Simulation summary

perovskite BaTiO3 ((111) film clamped to the lattice of SrRuO3, space group R3m) was studied in r²SCAN+rVV10 (remark: not checked against measurements), where its average Ba bond length equals 2.793 angstrom, its minimum first-shell bond length R_min of Ba equals 2.766 angstrom, its Ba effective coordination number equals 11.9, its maximum Ba displacement from the ideal position equals 0.08 angstrom, its average Ti bond length equals 1.953 angstrom and its minimum first-shell bond length R_min of Ti equals 1.887 angstrom.
Within r²SCAN+rVV10, BaSnO3 (perovskite) ((001)-oriented film under +2% biaxial strain, space group P4/mmm) (remark: not checked against measurements) is found to have an average Ba bond length of 2.941 angstrom, a minimum first-shell bond length R_min of Ba of 2.927 angstrom, a Ba effective coordination number of 12.0, a maximum Ba displacement from the ideal position of 0.00 angstrom, an average Sn bond length of 2.077 angstrom and a minimum first-shell bond length R_min of Sn of 2.037 angstrom.